crystal	space group	method	remark	total Fermi surface area, summed over both spins [Å⁻²]	average Fermi velocity [×10⁵ m/s]	density of states at the Fermi level [states/(eV atom)]
body-centered cubic lithium	-	r2SCAN+SOC	not checked against measurements	31.7	9.56	0.433
α-titanium	-	PBEsol	not checked against measurements; the lattice has imaginary phonons at 295 K in one or more functionals	27.3	3.58	0.909
theta-tantalum nitride	P6̄m2	TASK	not checked against measurements	1.15	4.88	0.0231
Ag₅Ba	P6/mmm	LAK	not checked against measurements	20.3	7.71	0.562
half-Heusler MgPdSb	F-43m	r2SCAN+SOC	not checked against measurements	25.8	8.94	0.401
BePd₂	I4/mmm	r2SCAN+SOC	not checked against measurements	33.4	9.39	0.294
alpha-tungsten	-	HSE06	not checked against measurements	30.7	11.5	0.297
B2 AlIr	Pm3̄m	RPBE	not checked against measurements	13.4	8.80	0.209